## BiGaO3 (bismuth gallium oxide) (R3c, rhombohedral), neutral vacancy on the oxygen sublattice, supercell size: 30 atoms, reference: pure elements
MACE-MPA-0 (machine-learned potential) results
formation energy: 3.84 eV

## S3SeVW, two-dimensional structure
GGA-PBE results
remark: doubtful: it includes the strain energy of another functional's geometry
ΔE_mix vs. isostructural 2D WVS4 and 2D WVSe4: 1.583 meV per atom

## CaSb2 (P21/m)
GGA-PBE results
atomic volume: 28.7 Å3/atom

## NaTl-type CdLi(111) slab (Fd-3m, cubic), d_slab = 3.8 Å
GGA-PBEsol results
electron work function: 3.63 eV

## B1 scandium(III) nitride(110) slab, d_slab = 9.6 Å
optB88-vdW results
remark: doubtful: it includes the strain energy of another functional's geometry
E_surf: 2.95 J/m2

## ordered AlSb0.75As0.25 (P-43m, cubic), silicon replacing aluminum, on 1 of 16 sublattice sites
GGA-PBEsol results
a-axis lattice constant: 6.046 Å
mean dopant-site bond length (CN = 4): 2.591 Å
per-atom volume change ΔV/V0: -0.021 %

## TiReSi (titanium rhenium silicide) (P-62m, hexagonal)
GGA-PBE results
remark: doubtful: it includes the strain energy of another functional's geometry
formation energy from the elements: -0.72 eV/atom

## YSc2InN4 (yttrium scandium indium nitride) (R3m, rhombohedral), neutral vacancy on the yttrium sublattice, supercell size: 32 atoms, reference: pure elements
GGA-PBEsol results
formation energy: 8.39 eV

## Cd2GeO8Sn2 (P-1, triclinic), antimony replacing tin, on 1 of 4 sublattice sites
WC results
calculated widest DOS gap near the Fermi level EF: 0.504 eV
calculated gap between the highest occupied and lowest unoccupied levels: 0.000 eV

## ordered Ga1.5Al1.5Sb1.5As0.5Bi (Cm, monoclinic)
GGA-PBE results
average distance d_avg from Bi to the 4 nearest atoms: 2.766 Å
average distance d_avg from As to the 4 nearest atoms: 2.524 Å

## Nb3S4 (niobium sulfide) (P63/m, hexagonal), neutral vacancy on the sulfur sublattice (6-fold site), 28-atom cell, S-rich growth conditions
MACE-MPA-0 (machine-learned potential) results
formation energy: 3.12 eV

## Pt6Ag5Au intermetallic (I4/mmm, tetragonal)
PET-OMat-S (machine-learned potential) results
formation energy from the elements: -0.02 eV/atom

## CrCoS2Br2, sheet
PET-OMat-S (machine-learned potential) results
ΔE_mix vs. isostructural 2D CrSBr and 2D CoSBr: 32.84 meV per atom

## elemental lead (Pb), (0001)-oriented film, approx. thickness 12 Å, Cd instead of the outermost Pb
GGA-PBEsol results
electron work function: 3.80 eV

## wurtzite gallium monophosphide
MACE-MPA-0 (machine-learned potential) results
formation energy from the elements: -0.42 eV/atom
experimental value: GaP (cubic, F-43m): formation enthalpy -0.529 eV/atom

## HfSe2 (P63/mmc), sheet, 2 layers
PBE+D3(BJ) results
⟨dNN⟩: 2.691 Å
thickness d from the bottommost to the topmost atom: 9.808 Å
average spacing between neighboring layers: 6.436 Å

## ordered Hf0.5Ti0.5O2(001) slab (P2/c, monoclinic), d_slab = 7.7 Å
revPBE results
electron affinity (EA): 3.72 eV

## AlIn2GaAs3P (Cm)
PBEsol+D3(BJ) results
ΔH_mix relative to AlIn2GaAs4 (P-42m) and AlIn2GaP4 (P-42m): 4.028 meV per atom

## ordered In0.25Ga0.75Te0.25Se0.75 (P3m1, trigonal), neutral vacancy on the gallium sublattice (site 3 of 3), biaxially strained by +2% in the (0001) plane (ordered-cell indices), supercell of 32 atoms
LDA results
calculated gap between the highest occupied and lowest unoccupied levels: 0.000 eV

## ordered W0.5Mo0.5Se0.5TeS0.5 (P3m1, trigonal)
HSE06@PBE results
calculated band gap Eg: 0.94 eV

## TaMo (Cmmm)
r²SCAN results
calculated band gap Eg: 0.00 eV

## ordered Ta0.5Nb0.5 (Pm-3m, cubic)
WC results
remark: doubtful: it includes the strain energy of another functional's geometry
ΔE_mix vs. Im-3m Ta and Im-3m Nb: -1.269 meV per atom

## Nb3S5Te3W (Cm, monoclinic)
PET-OMat-S (machine-learned potential) results
remark: doubtful: it includes the strain energy of another functional's geometry
ΔH_mix relative to W4S5Te3 (Cm) and Nb4S5Te3 (Cm): -0.486 meV per atom

## CuZnS2 (copper zinc sulfide) (P3m1, trigonal)
PET-OMat-S (machine-learned potential) results
remark: without LO-TO splitting
highest optical phonon frequency at Γ: 308 1/cm